Computed values

Within HSE06 hybrid DFT, HfZnCuLiS4 [P222] (uniaxial strain ε = +2% along [010]) is found to have an electron effective mass of 0.50 m_0.
Rh5Fe [P4/mmm] was studied in HSE03, where its net magnetic moment μ equals 0.00 μB per atom.
Within TM, strontium zirconium titanium oxide (Sr2ZrTiO6) [P4/mmm] is found to have a strong-absorption onset (α = 10 μm⁻¹) of 3.227 eV, a power reflection coefficient at 589 nm of 17.88 %, a refractive index at 589 nm of 2.465, an extinction coefficient at 589 nm of 0.001, a refractive index at 193 nm of 2.363 and an extinction coefficient at 193 nm of 1.236.
Within optB88-vdW, intermetallic VCuGa2 [P4/mmm] is found to have a D(E) averaged from about 0.2 eV below to about 0.2 eV above EF of 0.363 states/eV per atom, a mean Fermi velocity ⟨vF⟩ of 4.138 10⁵ m/s, a Hill shear modulus of 69.63 GPa, an aggregate Young's modulus Y (VRH) of 177.9 GPa, an elastic tensor component C11 of 209.6 GPa and an elastic tensor component C12 of 87.86 GPa.
Within rev-vdW-DF2, h-BN (uniaxial strain ε = +0.5% along [1-100]) (remark: doubtful) is found to have a mh* (harmonic average over directions) of 0.969 m_0.
Within DFT (PBEsol), zirconium tungsten nitride (Zr3WN6) [Cmc2_1] is found to have a cell volume per atom of 12.2 Å³/atom.
Within DFT (PBEsol), vanadium aluminum carbide (V5Al2C3) [R-3m] is found to have an elastic tensor component C33 of 359.5 GPa, an elastic tensor component C44 of 166.2 GPa, a polycrystalline Poisson's ratio ν (Hill average) of 0.195, a vL (polycrystal) of 8.823 km s⁻¹, a transverse acoustic velocity vT in polycrystalline form of 5.432 km s⁻¹ and a Debye temperature from elastic constants of 799.9 K.
Within r2SCAN meta-GGA, iron cobalt copper boride (Fe2CoCuB4) [Imm2] (-2.4% [100] uniaxial strain, lateral dimensions fixed) is found to have a D(E) averaged from about 0.2 eV below to about 0.2 eV above EF of 0.410 states/eV per atom, a spin polarisation of the electronic states near the Fermi level of -24.66 % and a largest on-site spin moment of 1.197 μ_B.